Task: estimate the DFT-LDA result for the (10-1) face of niobium carbide Nb10C7 (C2/m).
Answer: surface energy 2.51 J/m2

Q: What does r2SCAN meta-GGA give for cristobalite-type BPO4 (I-4)?
A: The calculated band gap is 8.26 eV.